Simulation summary

Compound, Symmetry, System, Theory, Mean nearest-neighbour (NN) spacing [angstrom], Shortest bond length from Cu to its first coordination sphere [angstrom], Longest Cu bond length in the first coordination shell [angstrom]
barium copper sulfide (BaCu2S2), I4/mmm, shear strain of +1.8% between the [001] and [100] directions, DFT (PBEsol), 2.524, 2.357, 2.371